1. WPtCu in P4/nmm, -1% biaxial strain in the (110) plane: DFT (PBEsol) density of states within about 0.2 eV of the Fermi level 0.441 states/eV per atom, energy relative to the unstrained cell 2.631 meV/atom, mean in-plane stress, positive in tension -2.892 GPa
2. NaRuF6 in #148, +1% biaxial strain in the (0001) plane: MS1 net moment 0.38 μB/atom
3. Zn2Si2Bi3Sb in #5: DFT (PBEsol) computed band gap 0.00 eV
4. Zn4SSe3 in P3m1, -1.5% biaxial strain in the (0001) plane: DFT (PBEsol) static permittivity 9.5
5. ordered Na2Se0.25S0.75 in #221: optB88-vdW mean electron mass 0.28 m_e
6. Zr2Ag2AlGa in P-6m2: DFT-LDA density of states within about 0.4 eV of the Fermi level 0.650 states/eV per atom
7. Pt3Pd in #139, +3% biaxial strain in the (001) plane: LDA (VWN) density of states within about 0.2 eV of the Fermi level 1.754 states/eV per atom, mean Fermi velocity 2.915 10⁵ m/s
8. HfSnO4 in #65, at 6 GPa: HSE06 hybrid DFT volume 11.9 Å³/atom
9. In2Ga3N4Sb in #160: DFT (PBEsol) computed band gap 0.00 eV
10. ordered Zn0.5Cd0.5Te in #115, 4 + 4 superlattice: r2SCAN meta-GGA volume 31.8 Å³/atom
11. ordered Sn0.25Ge0.75Se0.25Te0.75 in #6, -0.5% biaxial strain in the (001) plane: rVV10 volume 29.7 Å³/atom
12. InGa3N3As in #8, +3% biaxial strain in the (010) plane: BEEF-vdW density of states within about 0.2 eV of the Fermi level 0.103 states/eV per atom, energy relative to the unstrained cell 17.69 meV/atom, mean in-plane stress, positive in tension 5.709 GPa